At the PBE+D3 level, a (112̄0)-cut slab of ordered Cd₀.₂₅Zn₀.₇₅S (thickness: approx. 8 Å, indexing: ordered cell) shows a conduction band minimum below the vacuum level of 3.92 eV.
At the HSE06@PBE level, the (112̄0) face of ordered AgCl₀.₅Br₀.₅ [R3̄m, No. 166] (slab thickness = 7.9 Å) shows a calculated smallest valence-to-conduction band gap at the same k-point of 2.405 eV.
According to HSE06, a 2D sheet of GeBiSbSe₄ [R3m, No. 160] (1-layer-thick film) has a calculated VBM–CBM gap of 0.44 eV.
According to PBEsol+D3(BJ), the (11-20) surface of ZnHgTe2 [R3m] (9.0 Å film) (remark: doubtful: it includes the strain energy of another functional's geometry) has a γ_surf of 0.49 J/m2.
At the LDA level, a tin atom occupying a hafnium lattice site (site 2 of 2) in ordered Hf₀.₈Zr₀.₂N [I4/mmm, No. 139] (x_Sn = 25%) shows an electronic density of states near the Fermi level (within about 0.4 eV) of 0.247 states/eV per atom.
According to LDA+U, Pb2ZrTiO6 [P4mm] has a V/N of 13.0 A^3/atom.
According to HSE06@PBE, the (010) surface of Ga4PAsSb2 [Cm] (10.3 Å film) has a VBM depth below vacuum of 5.09 eV.
According to PBE+D3(BJ), a lithium atom occupying a sodium lattice site in antifluorite sodium oxide (site fraction 1/32) has a ΔE_sub of -0.45 eV.